crystal; space group; functional; cohesive energy by AFQMC [eV per atom]; share of the cohesive energy that comes from correlation [%]; experimental value
rhombohedral Al₂S₃; R-3c; AFQMC on cohesion (with the RPA's size correction); 4.53; 39; Al2S3 (P61): cohesive energy = 4.59 eV per atom (heats of formation)
monoclinic KBiO₂; C2/c; AFQMC on cohesion (with the RPA's size correction); 3.736; 58; -
cubic Mg₃NF₃; Pm-3m; AFQMC on cohesion (with the RPA's size correction); 4.568; 29; -
RbNa2P; Pmmn; AFQMC on cohesion (with the RPA's size correction); 1.99; 53.2; -
delafossite YCuO₂; R-3m; AFQMC on cohesion (with the RPA's size correction); 6.024; 34; -
B3 BeTe; -; AFQMC on cohesion (with the RPA's size correction); 3.498; 35; cohesive energy = 661 kJ/mol (heats of formation)
tetragonal ordered AlSb₀.₅As₀.₅; I-42d; AFQMC on cohesion (with the RPA's size correction); 3.675; 44; -
chalcopyrite MgSiP₂; -; AFQMC on cohesion (with the RPA's size correction); 3.86; 42; -
Ba2CaTeO6; Fm-3m; AFQMC on cohesion (with the RPA's size correction); 5.13; 43; -
wolframite-type MgWO4; P2/c; AFQMC on cohesion (with the RPA's size correction); 6.15; 44; -
hexagonal Li₃N; P6/mmm; AFQMC on cohesion (with the RPA's size correction); 2.88; 48; -
rhombohedral Rb₂GeTeO₆; R3; AFQMC on cohesion (with the RPA's size correction); 4.066; 53; -
Ga3AlN4; Pm; AFQMC on cohesion (with the RPA's size correction); 4.90; 42.4; -
monoclinic Ca₄AsI₅; C2/m; AFQMC on cohesion (with the RPA's size correction); 3.52; 30; -
monoclinic Mg₂TeO₅; C2/c; AFQMC on cohesion (with the RPA's size correction); 4.54; 44; -
rhombohedral SbSiSe₃; R-3; AFQMC on cohesion (with the RPA's size correction); 3.44; 61; -
monoclinic SrMg₃GeN₄; Cm; AFQMC on cohesion (with the RPA's size correction); 4.15; 46.4; -
rhombohedral Ag₂ZrTeO₆; R-3; AFQMC on cohesion (with the RPA's size correction); 4.703; 48; -
rhombohedral ordered Hg₀.₅Cd₀.₅Se₀.₅S₀.₅; R3m; AFQMC on cohesion (with the RPA's size correction); 2.32; 49; -
BaNb2O3(PO4)2; R-3m; AFQMC on cohesion (with the RPA's size correction); 6.15; 38; -
wurtz-stannite Li₂CdGeO₄; -; AFQMC on cohesion (with the RPA's size correction); 4.406; 38; -
trigonal Te; P3₁21; AFQMC on cohesion (with the RPA's size correction); 2.38; 89; cohesive energy = 196.73 kJ/mol (enthalpy of atomization at 298 K)
vacancy-ordered double perovskite Rb2TeCl6; Fm-3m; AFQMC on cohesion (with the RPA's size correction); 2.80; 45.4; -
ZnAl2S4; Fd-3m; AFQMC on cohesion (with the RPA's size correction); 4.22; 37; -